First-principles data

Within PBE+D3, a sheet of BiSb3Se2Te4 is found to have an electron affinity of 4.40 eV. The (100) surface of W2Ga5 in P4/mbm (9.1 Å film) was studied in GGA-PBEsol, where its work function equals 4.52 eV. A 2D sheet of NbWSe₄ was studied in r²SCAN, where its work function equals 5.49 eV. Within GGA-PBE, ScCdAlO₄ in R3m is found to have a lattice constant a of 3.315 Å, a lattice constant c of 26.73 Å, a density of 4.864 g/cm³, a mean distance to the nearest neighbour of 1.990 Å and a mean distance from Sc to its 6 nearest neighbours of 2.156 Å. Within GGA-PBE, a (100) slab of Cd₂HgTe₃ in I-4m2 (4.7 Å thin film) is found to have a surface energy of 0.13 J/m². Be₆Te₅S in Cm was studied in GGA-PBEsol, where its volume equals 20.6 Å³ per atom. HfCoB in P-62m was studied in SevenNet-0 (machine-learned potential), where its formation energy equals -0.70 eV per atom. A (010) slab of ordered W₀.₆Mo₀.₄ in Fmmm (8.9 Å thin film) was studied in r²SCAN (remark: doubtful), where its density of states within about 0.2 eV of the Fermi level equals 0.786 states/eV per atom.